compound	space group	case	theory	remark	result
hydroxylated monoclinic HfO2(-111), with 2.3 terminal OH and 2.3 bridging OH per nm²	-	N atom (in C12H30HfN3; bonded to 2 C and Hf) of the adsorbed product of the step O-H* + Hf(NEt2)4 → O-Hf(NEt2)3* + HNEt2, coverage 0.76 per nm²	PBEsol ΔSCF on r²SCAN+rVV10 geometries	not checked against measurements; the product may have lower forms	core-level N 1s binding-energy shift (relative to N bonded to 2 C and Hf in gaseous Hf(NEt2)4) -0.08 eV
single Y atom on freestanding 1H-WS2 monolayer with one S vacancy in the top S layer	-	as-landed position, atom supplied from below	r²SCAN+rVV10	this method missed its lab check	h above the central plane of the sheet -3.39 Å
rhombohedral vanadium triiodide	-	-	optB88-vdW//rev-vdW-DF2	not checked against measurements; open d shells are described poorly without a U	harmonic formation enthalpy at 298 K relative to solid V and gaseous I2 at 1 bar -0.852 eV atom⁻¹
H/Si(100)-(2×1) with H-Si-Si-H dimers	-	etch step (*O)(*Si)(*SiH)SiF + HF(g) → (*Si)(*SiH)SiF2···*OH (HF adding across the Si-O back bond; O inserted in one of its back bonds), A_cell = 1.18 nm²	HSE06-D3(BJ)//r²SCAN+rVV10 with a ωB97M-V cluster correction	r2SCAN+rVV10 missed its lab check on barriers	activation energy Ea with respect to the adsorbed reactant state 1.20 eV; relative TS energy (separated reactants = 0) 0.85 eV; reverse activation energy 0.39 eV
Si on the Al site at the 180° domain boundary on the (10-10) plane in wurtzite AlN	-	zigzag inversion domain boundary IDB*, +2% biaxial strain in the basal plane, charge state +1, one defect per 93 Å² of wall area, wall kept planar as it moves	PBEsol on r²SCAN+rVV10 geometries	not checked against measurements; uncorrected for its images' field, which can attract the wall	barrier to the wall stepping through the defect in the more favorable direction 2.737 eV; energy barrier for the domain wall to step through the defect in the harder direction 2.878 eV; overall barrier to wall passage through the defect, lower-barrier direction 2.803 eV; highest overall energy barrier for domain-wall motion past the defect in the harder direction 2.878 eV
H abstraction from CH3C(CH2)CH2* by the Mo(111) surface to give tmm* + H*	-	tmm: trimethylenemethane	RPBE//rev-vdW-DF2	-	activation barrier relative to the adsorbed reactant 0.46 eV
Pca2_1 HfO2:(Al,Ce) with 6.25% Al and 3.12% Ce on the cation sublattice and 1.56% charge-compensating V_O on the O sublattice	-	cell relaxed to zero stress, single Hf29Al2CeO63 SQS, all units switched together via the tetragonal structure	r²SCAN+rVV10	the tetragonal structure is distorted	mean anion–cation relative displacement 0.498 Å; mean effective charge of an anion over its switching displacement -1.93 e
methylated amorphous SiO2 with 2.8 Si-CH3/nm² and 1.4 OH/nm² (model of SiOCH)	-	reaction OH* + imidazole → N2C3H3* + H2O, in-plane cell area 1.45 nm², pressure of the gas 10 Pa	transition-state theory on rev-vdW-DF2//r²SCAN+rVV10	this method missed its lab check on sticking probabilities; one patch of a glass that a learned potential made; the slab may have a lower form	log10 of the site-normalized net reaction rate in s⁻¹ at 150 °C, with competing channels neglected -15.8; log10 of the site-normalized net reaction rate in s⁻¹ at 250 °C, with competing channels neglected -12.8; log10 of the site-normalized net reaction rate in s⁻¹ at 350 °C, with competing channels neglected -10.8; log10 of the site-normalized net reaction rate in s⁻¹ at 450 °C, with competing channels neglected -9.4
otherwise H-covered Si(110)	-	reaction B2H6(g) → BH3* + BH3(g) (dissociative adsorption) at two bonded surface atoms (bare Ge and bare Ge), 1.25 nm² cell	RPBE//r²SCAN+rVV10	not checked against measurements	binding energy before reaction (negative if bound) 0.19 eV; reaction energy from separated reactants to separated products 1.27 eV; energy change from the separated reactants to the separated products, at the energetically preferred site found 1.25 eV
silicon nitride	P6_3/m, hexagonal	structure type β-Si3N4, tensile axis ∥ [2-1-10], other σij = 0	HSE06 on r²SCAN geometries	on a coarse k-mesh that may miss the band edges	band gap at the r2SCAN maximum stress 2.57 eV
gas-phase reaction Ru(Me-amd)2(CO)2 + NH3 → Ru(NH2)(Me-amd)(CO)2 + HMe-amd	-	Me-amd: N,N'-dimethylacetamidinato	CCSD(T)//PBE0-D3(BJ)	not checked against measurements; the saddle lies below the separated products; the reactants first form a complex; the barrier from the reactants' complex may be much higher	single-step enthalpy of the transition state relative to separated reactants at 298 K -11.1 kJ/mol
bare W(110)	-	reaction MoCl4* → MoCl3* + Cl* (further dissociation; following MoCl5 → MoCl4* + Cl*; the grafted Mo is bonded to four W of the surface), 1.13 nm² cell	r²SCAN+rVV10	-	R(Mo-Cl) in the transition-state geometry, bond broken 2.90 Å; lower bound on the imaginary mode frequency at the first-order saddle point 67 cm^-1
one In atom on free-standing monolayer 1H-MoSe2 with one Se vacancy in the upper face	-	-	HSE06+rVV10 on r²SCAN+rVV10 geometries	not checked against measurements	activation energy for passing through the sheet from above, starting from the landing site 5.08 eV; penetration barrier from below, relative to the landing site 4.38 eV
aqueous cleavage of the Si-O bond of SiH(OH)2-OSiH3 (a cluster model of hydrogen silsesquioxane) by acid hydrolysis with H3O⁺	-	3 additional explicit water molecules, 1 M etchant, associative mechanism	ωB97M-V/SMD//B3LYP-D4	this method missed its lab check; probably too high, as the hydronium must stay beside the bond	Gibbs energy change ΔG for forming the prereaction complex from the separated reactants at 25 °C 35.3 kJ/mol; Gibbs free energy of the first transition state (Si-O bond formation and H transfer) relative to the separated reactants at 25 °C 84.0 kJ/mol; Gibbs free energy of the intermediate (adduct) relative to the separated reactants at 25 °C 79.0 kJ/mol; Gibbs free energy of TS2 (Si–O bond cleavage with H transfer) relative to the separated reactants at 25 °C 83.5 kJ/mol; free energy of the product complex with respect to the isolated reactants at 25 °C 49.0 kJ/mol
product complex in the Ti(SiCl3)F3 + HF silylation channel of the gas-phase TiF4 + SiHCl3 reaction	-	spin singlet	ωB97X-D3(BJ)	-	H–F distance (bond formed in the reaction) 0.96 Å; Mayer bond order for the hydrogen–fluorine bond established in the course of the reaction 0.84
a-InGaZnO4 (6.9 OH/nm²)	-	C atom (bonded to O, and to O and Ga of the surface) of intact adsorbed CO, surface coverage 0.86 nm⁻²	r²SCAN ΔSCF on r²SCAN+rVV10 geometries	not checked against measurements; one small patch, and a learned potential made the glass; the surface is metastable, as it has a lower form; at best metastable, as a reacted form is lower; a bond of the surface opens	initial-state term of ΔEB(C 1s) relative to C attached to O in CO gas 0.17 eV
the reaction Si2H6* → 2 SiH3* on Si-terminated tetragonal MoSi2(112) precovered with 16.9 Si per nm²	-	1.24 nm² cell	harmonic transition-state theory on r²SCAN+rVV10//rev-vdW-DF2	the same calculation in rev-vdW-DF2 missed its lab check on clean surfaces' barriers; the surface itself rearranges; the layer rearranges into a lower form than its reference; the layer has a lower arrangement that the search missed; counts from the reactant's rearranged layer	log10(k1/s⁻¹), forward step, T = 200 °C 2.9; log10(k1/s⁻¹), forward step, T = 300 °C 4.4; log10(k1/s⁻¹), forward step, T = 400 °C 5.5; base-10 logarithm of the per-site reverse rate constant in s⁻¹ at 300 °C and unit coverages -10.2
thermal ALD of Ir on Ir(111) from IrCl(CO)3, then NH3	-	doses: 10 Pa for 2 s then 100 Pa for 10 s, with 5 s purges	a mean-field microkinetic model on rev-vdW-DF2 (worse than guessing on published processes)	this model missed its lab check; the model has no sink for the precursor's carbon, so any that stays limits growth; by-products leave only because the model's crowding weakens their binding; unlimited, CVD-like growth from an endless supply of gas; growth may be false, as it's under a layer whose volatility is assumed	net Ir GPC at 200 °C 0.28 atoms/nm²
10-cation-layer free-standing (11-20) slab of hexagonal wurtzite ZnO (P63mc)	-	after adsorption of 3 H2O per 29 Å² on each of the two surfaces	LDA on r²SCAN+rVV10 geometries	the same calculation in r2SCAN+rVV10 missed its lab check	surface formation energy (mean of both faces, relative to the crystal and free H2O at 0 K) -1.1 J m⁻²; energy of adsorption on the initially bare film, per H2O (negative when energetically favoured) -1.400 eV
reaction Pt(MeCp)(CH3)* → Pt(CH3)* + (MeCp)* on Pt(111)	-	-	RPBE//rev-vdW-DF2	this method puts whole depositions too far uphill	reaction energy relative to isolated adsorbed species, without coadsorbate interactions -0.19 eV
elementary step NH2* + O* → NH* + OH* on N/Ti-terminated TiN(100)	-	-	rev-vdW-DF2	-	N-H bond length in the transition state (breaking bond) 1.41 Å; dTS(H-O), forming bond 1.16 Å; imaginary frequency of the transition state (magnitude, rigid slab) 904 cm^-1; transition-state net Bader charge of the adsorbate -1.37 e; zero-point energy contribution to the forward activation barrier -0.12 eV
gaseous TeCl2	-	name: tellurium dichloride	ωB97M-V//ωB97X-D3(BJ)	-	electron affinity (adiabatic) 2.68 eV
surface reaction HCN_ads → CH_ads + N_ads on NiSi(111), Ni/Si termination	-	-	r²SCAN+rVV10//rev-vdW-DF2	not checked against measurements	reaction energy relative to isolated adsorbed species, without coadsorbate interactions -0.08 eV
gas-phase reaction Zr(NMe2)3(dmae) → Zr(NMe2)3 + dmae	-	dmae: 2-dimethylaminoethoxo	a collision-limit estimate on PBE0-D3(BJ)	not checked against measurements	maximum possible log10 k∞ at 200 °C, k∞ in s⁻¹ -31.9; maximum possible log10 k∞ at 300 °C, k∞ in s⁻¹ -22.7; maximum possible log10 k∞ at 400 °C, k∞ in s⁻¹ -16.2
4H-silicon carbide	P6_3mc, hexagonal	Co dopant on a Si site (Co_Si), 4H polytype, charge -1, spin 2, on the hexagonal site of Si, about Cs symmetry, nucleus: C with 4 Si at 1.88 to 1.89 Å, 4.77 Å from the atom with the most spin, mean of 2 alike	r²SCAN on HSE06 geometries	the ground state is unsure; in a test radical the isotropic part was over 25% off the all-electron value	A_iso(¹³C) 2.82 MHz; ¹³C anisotropic hyperfine parameter b (A∥ = a + 2b) 0.54 MHz
aqueous hydrolysis of the silicon–nitrogen bond by H2O in silicon nitride modeled as the Si(NH2)3-NHSiH3 cluster	-	in neat water with 3 additional explicit waters, associative route	DLPNO-CCSD(T)/CBS//B3LYP-D4 plus ωB97M-V/SMD solvation	this method missed its lab check	relative Gibbs energy of TS4 (Si-N bond breaking, 25 °C, separated reactants set to zero) 29.6 kJ/mol; free energy of the product complex with respect to the isolated reactants at 25 °C -36.4 kJ/mol
In-Ga-Zn oxide (amorphous, 5:1:6 metal atomic ratio)	-	Ga atom (neighbours O at 1.85, 1.86 and 1.91 Å; H at 1.58 Å; nearest metal In at 2.99 Å; 1.58 Å from the defect) at an O vacancy holding two H (charge +1; as one H on metal and a hydroxyl; the missing O was bonded to 2 In and 1 Ga; nearest metals Ga at 1.9 Å, In at 2.4 Å, In at 2.5 Å, Zn at 3.2 Å and Zn at 3.7 Å)	DFT-r2SCAN	not checked against measurements; a learned potential made the glass; this method's Ga and In couplings were 30 to 70% too small in two measured radicals; the isotropic part lacks core polarization; this form is never the stable one in HSE06	isotropic ⁶⁹Ga hyperfine interaction A_iso 223 MHz; smallest-magnitude ⁶⁹Ga A-tensor principal value 213 MHz; ⁶⁹Ga hyperfine principal value (intermediate in magnitude) 214 MHz; principal ⁶⁹Ga HFCC (largest in magnitude) 243 MHz
[Pt(NH3)(H2O)3]²⁺ in aqueous solution	-	square-planar geometry, singlet state	ωB97M-V/SMD//B3LYP-D4 with no outer waters	-	E(HOMO) -10.149 eV; ε_LUMO (orbital may be diffuse) 0.309 eV; continuum solvation energy -942.5 kJ/mol; dipole moment relative to the centre of mass 2.82 D
ordered Sc0.125Al0.875N	Cm, monoclinic	H dopant on a N site (H_N), at the 4b lattice site of an ordered alloy, surrounded by 3 aluminum and 1 scandium atoms averaging 1.91 Å from the site	DFT-HSE06	-	most positive stable charge state 2 e; minimum stable charge state -2 e
MgZn2-type BaNa2	-	r2SCAN-relaxed structure	r²SCAN with spin–orbit coupling + Boltzmann transport with a constant mean free path	the same calculation in r2SCAN missed its lab check; a lower, magnetic state may exist	initial slope dρ_H/dB of the ordinary Hall resistivity for B ∥ a at 295 K (negative if electron-like) -11.9 ×10⁻¹⁰ m³/C; ordinary Hall resistivity per unit field ρH/B at 295 K for weak B along c (negative for electron-like conduction) -10.3 ×10⁻¹⁰ m³/C; ordinary Hall coefficient R0 in the weak-field limit at 295 K, averaged over directions (negative for electron-like carriers) -11.4 ×10⁻¹⁰ m³/C
gas-phase fragmentation of the GeH2I2⁻ anion to GeH2I⁻ and atomic iodine	-	-	ωB97M-V//ωB97X-D3(BJ)	not checked against measurements	reaction energy for dissociation at 0 K 1.65 eV
gallium nitride	P6_3mc, hexagonal	substitutional Se on the N site at the (11-20) prismatic stacking fault, displacement vector 1/2[1-101], charge state +1	DFT-r2SCAN	-	Bader charge on Se at the site closest to the fault plane -0.96 e; shortest interatomic distance from Se at the site adjacent to the fault plane (closest site) 2.304 Å; net atomic charge of Se from Bader analysis, far from the fault -0.93 e; nearest-neighbor distance of Se far from the fault 2.321 Å